Calculated properties

Q: What does transition-state theory on HSE06-D3(BJ)//r2SCAN+rVV10 give for MoCl5 adsorbed on a full inhibitor layer of phenol (bound by phenol → C6H5O* + H*; 1.7 per nm²), less one molecule per cell, on non-crystalline Si3N4 with 4.3 surface NH2 and 4.3 surface NH per square nanometer (10 Pa gas pressure, 1.16 nm² cell) (remark: not checked against measurements; its electronic state is in doubt; one patch of a glass that a learned potential made; the slab has a lower form; with estimated vibrations)?
A: The common logarithm of the fraction of sites occupied by the intact molecule at equilibrium at 400 °C, disregarding reactions is -2.6.

Q: What does rev-vdW-DF2//r2SCAN+rVV10 give for the reaction Hf(NMe2)4 → Hf(NMe2)3* + NMe2* (Hf(NMe2)4 = tetrakis(dimethylamido)hafnium) at a full inhibitor layer of aniline (bound by aniline → C6H6N* + ½ H2; 3.7 per nm²), less one molecule per cell, on bare Cu(110) (1.08 nm² cell) (remark: not checked against measurements)?
A: The saddle-point energy relative to the isolated reactants is -0.22 eV, the activation energy E_a referenced to the adsorbed state is 0.91 eV and the reaction energy from the separated reactants to the adsorbed products is -0.67 eV.

Task: estimate the optB88-vdW//r2SCAN+rVV10 result for the reaction Hf(NMe2)4 → HfC8H24N4(H)* (in which the surface's O-H bond parts, with what it took from the surface in brackets; Hf(NMe2)4 = tetrakis(dimethylamido)hafnium) at a full inhibitor layer of 1-octanethiol (bound by OctSH + OH* → C8H17S* + H2O; 4.2 per nm²), less one molecule per cell, on amorphous HfO2 with 6.7×10¹⁴ OH/cm² (1.19 nm² supercell) (remark: not checked against measurements; from a constrained structure, not a true saddle; one patch of a glass that a learned potential made; the top may be a constrained point on the way into the layer).
Answer: saddle-point energy relative to the isolated reactants -0.40 eV and activation energy E_a referenced to the adsorbed state 0.67 eV

Q: What does transition-state theory on rev-vdW-DF2//r2SCAN+rVV10 give for the reaction Ru(tmm)(CO)3 → Ru(tmm)(CO)2* + CO* (Ru(tmm)(CO)3 = tricarbonyl(trimethylenemethane)ruthenium) at a full inhibitor layer of octylphosphonic acid (bound by OctPO3H2 → PC8H18O3* + ½ H2; 5.0 per nm²), less one molecule per cell, on TiN(100) (clean surface) (10 Pa gas pressure, 1.78 nm² cell) (remark: not checked against measurements; from a constrained structure, not a true saddle; with estimated vibrations)?
A: The log10 of the reactive sticking probability at 250 °C is -38.2.

Q: What does transition-state theory on optB88-vdW//r2SCAN+rVV10 give for the reaction [C3H3N2]* + Ru(tmm)(CO)3 → [C3H3N2]Ru(tmm)(CO)2* + CO (Ru(tmm)(CO)3 = tricarbonyl(trimethylenemethane)ruthenium) at a full inhibitor layer of imidazole (bound by imidazole → C3H3N2* + ½ H2; 4.4 per nm²), less one molecule per cell, on bare Ru(0001) (1.57 nm² cell, gas at 10 Pa) (remark: not checked against measurements; from a constrained structure, not a true saddle; other bonds change too; the top may be a constrained point on the way into the layer; with estimated vibrations)?
A: The log k (base 10, k in s⁻¹) for the surface reaction from the adsorbed state at 250 °C is -3.7.

Q: What does transition-state theory on optB88-vdW//r2SCAN+rVV10 give for the reaction SiMe2(tBu)(NMe2) → C8H20NSi* + H* (by C-H scission; SiMe2(tBu)(NMe2) = (tert-butyl)(dimethylamino)dimethylsilane) on W (110), bare (10 Pa gas pressure, 1.13 nm² cell) (remark: r2SCAN+rVV10 missed its lab check on sticking probabilities)?
A: The k_B T² d ln k/dT for the reaction from the adsorbed state at 250 °C is 0.34 eV, the log k (base 10, k in s⁻¹) for the surface reaction from the adsorbed state at 250 °C is 9.3, the log10 of the rate constant of the reverse reaction in s⁻¹ at 250 °C is 0.5 and the log10 of the reactive sticking probability at 250 °C is -1.6.

Q: What does HSE06-D3(BJ)//r2SCAN+rVV10 give for the reaction Mo(PhEt)(PhEt·H)* + H2 → MoH(PhEt)* + PhEt·H2 on methylated amorphous SiO2 (a model of SiOCH), with 2.8 Si-CH3 and 1.4 OH per nm², carrying the product of O-H* + Mo(PhEt)2 → O-Mo(PhEt)(PhEt·H)* (1.45 nm² supercell) (remark: not checked against measurements; one patch of a glass that a learned potential made; the precursor's own reaction is doubtful; the slab may have a lower form)?
A: The reaction energy from the separated reactants to the adsorbed products is 0.53 eV, the ΔE_r for non-interacting reactants going to non-interacting products is 0.99 eV and the E_des of the gaseous product is 0.46 eV.

Task: estimate the rev-vdW-DF2//r2SCAN+rVV10 result for the reaction N-H* + MoO2Cl2 → N-MoO2Cl* + HCl at a full inhibitor layer of butanethiol (bound by BuSH + NH2* → C4H9S* + NH3; 3.4 per nm²), less one molecule per cell, on NH2/H-terminated Si(100)-(2×1) (one of each per dimer, all NH2 on the same side of the dimer row) (1.18 nm² supercell) (remark: not checked against measurements; an unconfirmed saddle).
Answer: saddle-point energy relative to the isolated reactants 0.19 eV, activation energy E_a referenced to the adsorbed state 1.25 eV and E_TS(inhibited) − E_TS(uninhibited), each at its best site 0.79 eV